{"compound": "AuSiTe", "space_group": "Pnma", "method": "r2SCAN+rVV10", "Au 5d orbital occupancy per atom": 9.6, "Au 5d-band center vs. E_F (occupied states) [eV]": -4.52, "Si 3p orbital occupancy per atom": 2.7, "Si 3p-band center vs. E_F (occupied states) [eV]": -3.96, "Te 5s orbital occupancy per atom": 1.8, "Te 5s-band center vs. E_F (occupied states) [eV]": -11.19}
{"compound": "La2BiRhO6", "space_group": "P21/c", "method": "r2SCAN meta-GGA", "Bi 6p orbital occupancy per atom": 1.3, "centre of gravity of the occupied Bi 6p states with respect to the top of the valence band [eV]": -5.06, "Rh 4d orbital occupancy per atom": 7.3, "centre of gravity of the occupied Rh 4d states with respect to the top of the valence band [eV]": -2.24, "O 2p orbital occupancy per atom": 4.9, "centre of gravity of the occupied O 2p states with respect to the top of the valence band [eV]": -3.57}
{"compound": "YbTi(PO4)2", "space_group": "C2/m", "method": "r2SCAN+U", "Yb 5d orbital occupancy per atom": 0.9, "Yb 5d-band center vs. E_F (occupied states) [eV]": -5.84, "Yb 4f orbital occupancy per atom": 13.4, "Yb 4f-band center vs. E_F (occupied states) [eV]": -1.31, "Ti 3d orbital occupancy per atom": 2.0, "Ti 3d-band center vs. E_F (occupied states) [eV]": -4.36}
{"compound": "LiCaNp2O8", "space_group": "Cm", "method": "r2SCAN+U", "Np 6d orbital occupancy per atom": 1.6, "centre of gravity of the occupied Np 6d states with respect to the top of the valence band [eV]": -3.59, "Np 5f orbital occupancy per atom": 3.5, "centre of gravity of the occupied Np 5f states with respect to the top of the valence band [eV]": -1.99, "O 2p orbital occupancy per atom": 4.5, "centre of gravity of the occupied O 2p states with respect to the top of the valence band [eV]": -2.48}
{"compound": "AgPdTe", "space_group": "P4/nmm", "method": "r2SCAN meta-GGA", "Ag 4d orbital occupancy per atom": 9.8, "Ag 4d-band center vs. E_F (occupied states) [eV]": -4.45, "Pd 4d orbital occupancy per atom": 9.3, "Pd 4d-band center vs. E_F (occupied states) [eV]": -2.80, "Te 5s orbital occupancy per atom": 1.8, "Te 5s-band center vs. E_F (occupied states) [eV]": -12.04}
{"compound": "LaNiRhSbAs", "space_group": "P4/nmm", "method": "r2SCAN meta-GGA", "La 5d orbital occupancy per atom": 2.3, "La 5d-band center vs. E_F (occupied states) [eV]": -3.03, "La 4f orbital occupancy per atom": 0.2, "La 4f-band center vs. E_F (occupied states) [eV]": -2.06, "Ni 3d orbital occupancy per atom": 8.9, "Ni 3d-band center vs. E_F (occupied states) [eV]": -2.26}
{"compound": "Zr2PtGa2", "space_group": "C2/m", "method": "r2SCAN meta-GGA", "Zr 4d orbital occupancy per atom": 2.9, "Zr 4d-band center vs. E_F (occupied states) [eV]": -1.97, "Pt 5d orbital occupancy per atom": 8.8, "Pt 5d-band center vs. E_F (occupied states) [eV]": -4.00, "Ga 4s orbital occupancy per atom": 1.1, "Ga 4s-band center vs. E_F (occupied states) [eV]": -6.90}
{"compound": "LaRh2GaGe", "space_group": "I4mm", "method": "r2SCAN meta-GGA", "Ga 4s orbital occupancy per atom": 1.1, "Ga 4s-band center vs. E_F (occupied states) [eV]": -6.83, "Ga 4p orbital occupancy per atom": 2.1, "Ga 4p-band center vs. E_F (occupied states) [eV]": -2.87, "Ge 4s orbital occupancy per atom": 1.3, "Ge 4s-band center vs. E_F (occupied states) [eV]": -9.34}
{"compound": "La3Zn4Ga2", "space_group": "C2/m", "method": "r2SCAN meta-GGA", "La 5d orbital occupancy per atom": 2.4, "La 5d-band center vs. E_F (occupied states) [eV]": -1.86, "La 4f orbital occupancy per atom": 0.1, "La 4f-band center vs. E_F (occupied states) [eV]": -1.23, "Zn 3d orbital occupancy per atom": 9.9, "Zn 3d-band center vs. E_F (occupied states) [eV]": -7.27}
{"compound": "Fe13Si3", "space_group": "Amm2", "method": "r2SCAN meta-GGA", "Fe 3d orbital occupancy per atom": 6.8, "Fe 3d-band center vs. E_F (occupied states) [eV]": -2.60, "Si 3p orbital occupancy per atom": 3.1, "Si 3p-band center vs. E_F (occupied states) [eV]": -4.77}
{"compound": "Y5AuAl4", "space_group": "P4/mmm", "method": "r2SCAN meta-GGA", "Y 4d orbital occupancy per atom": 2.2, "Y 4d-band center vs. E_F (occupied states) [eV]": -2.30, "Au 5d orbital occupancy per atom": 9.6, "Au 5d-band center vs. E_F (occupied states) [eV]": -5.12, "Al 3p orbital occupancy per atom": 2.2, "Al 3p-band center vs. E_F (occupied states) [eV]": -2.28}
{"compound": "La4Ni2Ag", "space_group": "Cmcm", "method": "r2SCAN meta-GGA", "La 5d orbital occupancy per atom": 2.3, "La 5d-band center vs. E_F (occupied states) [eV]": -1.74, "La 4f orbital occupancy per atom": 0.2, "La 4f-band center vs. E_F (occupied states) [eV]": -1.66, "Ni 3d orbital occupancy per atom": 8.8, "Ni 3d-band center vs. E_F (occupied states) [eV]": -2.36}